Calculated properties

With DFT (r2SCAN), we obtain for a Nb dopant on a Ga site (Nb_Ga) in gallium nitride GaN (lowest-energy configuration for each charge state) (remark: not checked against measurements) a lowest principal value of the force dipole tensor at defect charge q = +1, Fermi level at the top of the valence band (positive when it dilates the crystal) of 3.0 eV, a median eigenvalue of Pij for q = +1 and EF = Ev (positive = lattice expansion) of 8.9 eV and a highest principal component of the elastic dipole tensor, P_max (charge state +1, Fermi level at the valence band maximum, positive for expansion of the host) of 11.5 eV.
With HSE06-D3(BJ)//r2SCAN+rVV10, we obtain for the reaction O-Ge(OMe)3* + Te(SiMe3)2 → O-Ge(OMe)2(Te(SiMe3))* + SiMe3(OMe) (ligand swap with a co-reactant; following O-H* + Ge(OMe)4 → O-Ge(OMe)3* + MeOH; the grafted Ge is bonded to one O of the surface) on OH-terminated α-cristobalite SiO₂(101) with 4.9 OH nm⁻² as single silanols (1.63 nm² supercell) a calculated pre-reaction bandgap of the thin slab with surface states included of 7.11 eV, a pre-reaction HOMO level of the slab relative to E_vac of -8.29 eV, an E_LUMO − E_vac of the slab before reaction of -1.18 eV, a calculated E_gap (thin slab, incl. surface states, TS) of 4.73 eV, a calculated E_gap (thin slab, incl. surface states, after reaction, any gas product removed) of 4.64 eV and an E_HOMO − E_vac of the slab after the reaction step with any gaseous product removed of -6.27 eV.